Simulation summary

We ran HSE06 ΔSCF on r²SCAN+rVV10 geometries on an O atom (bonded to H and C, and to Al of the surface) of intact adsorbed acetic acid on bare α-Al2O3(1-102) (coverage 0.82 per nm²) (remark: at best metastable, as a reacted form is lower) and found that its O 1s binding energy (referenced to the vacuum level of the adsorbate-free surface, calibrated to one measured line) is 538.56 eV and its O 1s BE shift from the substrate signal is 2.66 eV.
When NbI5* on Si-terminated NbSi2(10-12) precovered with 13.7 Si*/nm² (1.53 nm² surface supercell) is calculated with optB88-vdW//rev-vdW-DF2 (remark: the same calculation in rev-vdW-DF2 missed its lab check on clean surfaces; the surface itself rearranges; the layer has a lower arrangement that the search missed), the adsorption energy ΔE_ads (exothermic negative) is -2.65 eV.
We ran HSE06+rVV10 on r²SCAN+rVV10 geometries on one Hf atom on free-standing monolayer h-BN with a Stone-Wales defect (where it lands from above, in a periodic sheet of 72 atoms) (remark: the atom heals the defect) and found that its highest occupied level relative to vacuum on the atom side is -4.08 eV and its E_LUMO vs. vacuum level on the side with the atom is -2.66 eV.
When MoCl5 on fluorinated rutile TiO2(110) (5.2 terminal F and 5.2 bridging F per nm²) (molecular adsorption, coverage 0.87 nm⁻²) is calculated with rev-vdW-DF2//r²SCAN+rVV10 (remark: not checked against measurements; the gap nearly closes, so it's sensitive to the cell and method; depends on the slab's thickness; the surface is metastable, as it has a lower form), the adsorbate binding energy E_b (more negative = stronger binding) is -0.67 eV.
When a Zn atom (bonded to 4 O; 2.74 Å from the defect) at an O vacancy (charge +2; the missing O was bonded to 2 In and 2 Zn; nearest metals Zn at 2.4 Å, In at 2.5 Å, Zn at 2.7 Å, In at 2.8 Å and Zn at 2.9 Å) in non-crystalline In-Zn oxide of metal composition In:Zn = 1:1 is calculated with DFT (r2SCAN) (remark: such values missed their lab check; a learned potential made the glass), the C_Q(⁶⁷Zn) is 28.3 MHz and the EFG tensor asymmetry is 0.70.
When rock salt Al0.75Sc0.25N with Zn on 2.08% of the cation sites and Hf on 2.08% of the cation sites (stress-free, one quasi-random Al34Sc12HfZnN48 cell) is calculated with DFT (r2SCAN) (remark: the same calculation in r2SCAN+rVV10 missed its lab check), the energy referenced to the wurtzite polymorph is 206.4 meV per formula unit.
We ran r²SCAN on HSE06 geometries on a complex of substitutional F on the O site and substitutional F on the O site (F_{O}–F_{O}) in orthorhombic Si2N2O [No. 36] (q = -1, S = 1/2, approximate Cs symmetry) (remark: this charge is never the stable one) and found that its N↑ − N↓ summed over all F atoms is 0.18 electrons, its N↑ − N↓ summed over all N atoms is 0.20 electrons, its N↑ − N↓ summed over all O atoms is 0.01 electrons and its N↑ − N↓ summed over all Si atoms is 0.61 electrons.
We ran rev-vdW-DF2 on a bilayer of GaSe-type GaInS2 (S-In-Ga-S from the bottom) on HfSe2 in AbC AccA stacking (sites lettered from the bottom, anions in capitals, strained to a common lattice) (remark: not checked against measurements; sensitive to the choice of valence shells) and found that its van der Waals gap (distance between facing atomic planes) is 3.026 Å.
When one CO2 molecule in vitreous As2Se3 (at one supercell's bottleneck, with a closest C–Se contact of 2.87 Å and its centre 1.46 Å from the nearest atom of the empty host) is calculated with r²SCAN on r²SCAN+rVV10 geometries (remark: not checked against measurements; a learned potential made the glass; a lower path may be missing; the top is approximate, as no saddle converged), the activation energy for permeation, from the gas phase to the top of the easiest path through the glass is 1.28 eV and the overall diffusion barrier along the optimal minimum-energy path (MEP) through the glass, referenced to the lowest-energy site is 1.23 eV.
We ran HSE06 on r²SCAN geometries on iridium interstitial in amorphous TiO2 (E_F = E_g/2 above the VBM) (remark: not checked against measurements; a learned potential made the glass) and found that its energetically favoured charge state is 3 e.
We ran transition-state theory on RPBE//r²SCAN+rVV10 on the reaction SiH3* → SiH2* + H* (decomposition of an adsorbed fragment; the group's H moves to a surface Al atom that is three or more bonds from its site, and its Si atom bonds to a surface N atom that is two bonds from its site) at two bonded surface atoms (Al-H and N-SiH3) on otherwise clean AlN(10-10) (1.23 nm² surface cell) (remark: r2SCAN+rVV10 missed its lab check on barriers) and found that its barrier-crossing rate constant at 1100 °C expressed as log10(k/s⁻¹) is 8.7, its barrier-crossing rate constant at 1350 °C expressed as log10(k/s⁻¹) is 9.4 and its barrier-crossing rate constant at 1600 °C expressed as log10(k/s⁻¹) is 9.8.
We ran r²SCAN+rVV10 on the band of the antisymmetric C-H stretch of CH3 bonded to Si (the higher in wavenumber of 2 such; 3 modes per cell) at the reacting site after the step O-H* + O-SiMe2(NMe2)* → (O)2SiMe2* + HNMe2 (earlier: SiMe2(NMe2)2 binds at O-H and loses NMe2 as HNMe2) on amorphous InGaZnO4 surface carrying 6.9 × 10¹⁴ OH/cm² (1.2 nm² supercell) (remark: such values missed their lab check in r2SCAN+rVV10; one small patch, and a learned potential made the glass; the product may have lower forms) and found that its minimum harmonic wavenumber among the band's modes is 3098 cm-1 and its max. harmonic freq. in the band is 3104 cm-1.
When TaF5 adsorbed on the Si-terminated (10-12) face of TaSi2 after preadsorption of 3.9 N(CH3)2 species per nm² (1.53 nm² surface supercell) is calculated with rev-vdW-DF2, the total net Bader charge summed over the adsorbate atoms is -0.14 e, the ΔΦ_ads is 0.44 eV and the highest harmonic wavenumber of the adsorbate is 682 cm-1.
We ran harmonic transition-state theory on optB88-vdW//rev-vdW-DF2 on the reaction Co(iPr-amd)2* → Co(iPr-amd)* + iPr-amd* on Si-terminated CoSi2(111) precovered with 6.1 H per nm² (1.49 nm² cell, iPr-amd: N,N'-diisopropylacetamidinate) (remark: the same calculation in rev-vdW-DF2 missed its lab check on clean surfaces' barriers; the barrier may be far too high, as the path may not begin at the reactant's lowest pose; a lower path may have been missed; may be too fast, as any rise to the separated fragments isn't counted) and found that its log₁₀ of the forward rate constant k_f (s⁻¹) at 200 °C is 4.1, its log₁₀ of the forward rate constant k_f (s⁻¹) at 300 °C is 5.5 and its log₁₀ of the forward rate constant k_f (s⁻¹) at 400 °C is 6.4.
We ran DFT (r2SCAN) on substitutional Be on the N site (Be_{N}) in cubic WN [No. 221] (element-rich limits at μ_i = μ_i(pure element) or where a vacancy formation energy reaches zero, other compounds neglected) (remark: not checked against measurements) and found that its Be impurity formation energy in the W-rich limit, referenced to bulk Be is 1.01 eV and its Be impurity formation energy in the N-rich limit, referenced to bulk Be is 1.96 eV.
We ran DD-r²SCAN on a complex of substitutional N on the O site and the Li interstitial (N_{O}–Li_{i}) in α-quartz SiO2 [No. 154] (spin-polarized, total moment 1 μB at charge state -1 and 0 μB at charge state -2, not the lowest-energy structure but a metastable one at charge state -2) (remark: one charge is never the lowest (negative U); the pair isn't bound at some charges) and found that its (1-/2-) double acceptor level above the valence band is 9.28 eV and its (1-/2-) double acceptor level below the conduction band is 1.30 eV.